DFT results

Compound & Symmetry & System & Theory & Result \\
\hline
RuY$_2$Ge$_2$ & C2/m, No. 12 & wavelength: 633, thickness: 10 & DFT (r2SCAN) & mean absorption of a small sphere in water from 400 to 700 nm 13.7 μm² per μm³; mean absorption of a small sphere in water from 700 to 1350 nm 5.6 μm² per μm³; mean ε2 of the transitions between bands from 800 to 2500 nm 25.9 \\
LiHf2Rh3 & P-3m1 & wavelength: 633, thickness: 10 & DFT (PBEsol) & mean absorption of a small sphere in water from 400 to 700 nm 15.3 μm² per μm³; mean absorption of a small sphere in water from 700 to 1350 nm 5.8 μm² per μm³; mean ε2 of the transitions between bands from 800 to 2500 nm 35.9 \\
half-Heusler BiPtY & - & - & r2SCAN+rVV10 & mean absorption of a small sphere in water from 400 to 700 nm 10.8 μm² per μm³ \\
Ir$_2$SrAs$_2$ & I4/mmm, No. 139 & wavelength: 633, thickness: 10 & DFT (r2SCAN) & mean absorption of a small sphere in water from 400 to 700 nm 16.3 μm² per μm³; mean absorption of a small sphere in water from 700 to 1350 nm 8.5 μm² per μm³; mean ε2 of the transitions between bands from 800 to 2500 nm 10.9 \\
In$_7$Nb$_2$C & R$\bar{3}$m, No. 166 & wavelength: 633, thickness: 10 & DFT (PBEsol) & mean absorption of a small sphere in water from 400 to 700 nm 7.3 μm² per μm³; mean absorption of a small sphere in water from 700 to 1350 nm 1.7 μm² per μm³; mean ε2 of the transitions between bands from 800 to 2500 nm 103.2 \\
Cd$_2$Pd$_2$Mg & I4/mmm, No. 139 & wavelength: 633, thickness: 10 & DFT (PBEsol) & mean absorption of a small sphere in water from 400 to 700 nm 29.2 μm² per μm³; mean absorption of a small sphere in water from 700 to 1350 nm 2.5 μm² per μm³; mean ε2 of the transitions between bands from 800 to 2500 nm 21.6 \\
Cu$_2$Sr$_2$O$_5$ & Pbam, No. 55 & - & DFT (r2SCAN) & mean absorption of a small sphere in water from 400 to 700 nm 44.8 μm² per μm³ \\
Rh$_6$ThLu & Fm$\bar{3}$m, No. 225 & wavelength: 633, thickness: 10 & DFT (PBEsol) & mean absorption of a small sphere in water from 400 to 700 nm 21.2 μm² per μm³; mean absorption of a small sphere in water from 700 to 1350 nm 2.7 μm² per μm³; mean ε2 of the transitions between bands from 800 to 2500 nm 54.7 \\
K3RhAs & P4/nmm & wavelength: 633, thickness: 10 & DFT (PBEsol) & mean absorption of a small sphere in water from 400 to 700 nm 37.2 μm² per μm³; mean absorption of a small sphere in water from 700 to 1350 nm 32.2 μm² per μm³; mean ε2 of the transitions between bands from 800 to 2500 nm 9.5 \\
Rh$_2$HfMg & Fm$\bar{3}$m, No. 225 & wavelength: 633, thickness: 10 & DFT (PBEsol) & mean absorption of a small sphere in water from 400 to 700 nm 18.9 μm² per μm³; mean absorption of a small sphere in water from 700 to 1350 nm 4.6 μm² per μm³; mean ε2 of the transitions between bands from 800 to 2500 nm 51.7 \\
Li21Nb3Rh2Te4 & P4/nmm & wavelength: 633, thickness: 10 & DFT (r2SCAN) & mean absorption of a small sphere in water from 400 to 700 nm 39.0 μm² per μm³; mean absorption of a small sphere in water from 700 to 1350 nm 11.7 μm² per μm³; mean ε2 of the transitions between bands from 800 to 2500 nm 20.9 \\
Sr3RhSi & P4/nmm & wavelength: 633, thickness: 10 & DFT (PBEsol) & mean absorption of a small sphere in water from 400 to 700 nm 39.5 μm² per μm³; mean absorption of a small sphere in water from 700 to 1350 nm 8.1 μm² per μm³; mean ε2 of the transitions between bands from 800 to 2500 nm 30.3 \\